Q: What does r²SCAN give for B2BaRu2 in I4/mmm, no. 139?
A: The crystallographic density Dx is 6.63 g/cc, the energy relative to competing phases is -43 meV per atom, the cohesive energy per atom is 5.77 eV per atom and the N(EF) is 0.48 per eV per atom.

Task: estimate the GGA-PBEsol result for IrAlSi in F-43m (wavelength: 633, thickness: 10).
Answer: yellowness (b*) 0.00, CIELAB chroma 21, solar absorptance of a flat surface 31 %, luminous transmittance in daylight (10 nm film) 51 %, photon-energy span of the hyperbolic band 0.00 eV and absolute reflectance anisotropy between polarizations at 633 nm 0 points